Simulation summary

PBE+rVV10L predicts that HfZr3O8 in C2/c (remark: doubtful: it includes the strain energy of another functional's geometry) has an enthalpy of formation of -3.52 eV per atom.
PBEsol gives BiRuZr in P-62m (at 2 GPa) a volume of 19.4 Å3/atom.
PBE+D3(BJ) gives rhombohedral AlBiO3 a calculated energy band gap of 2.62 eV.
RPBE gives Al2NiRu in P4/mmm a volume of 13.2 Å3/atom.
PBE+D3(BJ) predicts that Mo2WNbSe8 in Pmm2 has a d_max from Mo to its first coordination shell of 2.535 angstrom.
r2SCAN predicts that Cr2LiNaO4 in P2 has a net magnetization of 0.00 μB/atom.
PET-OMat-S (machine-learned potential) gives α-SnCN2H5I3 in Amm2 an enthalpy of formation of -0.43 eV per atom.
Stillinger-Weber (force field) gives Zn4S2SeTe in P3m1 (+3% uniaxial strain along [0001]) a volume of 23.3 Å3/atom.
PBEsol gives Cd13Fe in C2/m an average Cd-site bond length (first coordination sphere) of 3.052 angstrom.
PET-OMAD-S (machine-learned potential) gives B1 germanium carbide an arithmetic mean of the Voigt and Reuss shear moduli of 142.1 GPa, an aggregate Young's modulus Y (VRH) of 336.3 GPa, a stiffness matrix element C11 of 315.1 GPa, a stiffness matrix element C12 of 107.8 GPa, a stiffness matrix element C44 of 175.6 GPa and a ν_VRH of 0.183.
rVV10 predicts that GeTe in F-43m has a calculated density of 4.284 g/cc, an average nearest-neighbour interatomic distance of 2.932 angstrom, a lattice constant a of 6.771 angstrom and a minimum pair distance r_min around Ge sites of 2.932 angstrom. Experimentally, GeTe (R3m) has a density of 6.14 g/cm³.
PBEsol gives InGaN2 in P3m1 (+0.5% biaxial strain in the (10-10) plane) an energy difference ΔE with respect to the unstrained lattice of 0.485 meV/atom and a mean in-plane normal stress in the tension-positive convention of 1.438 GPa.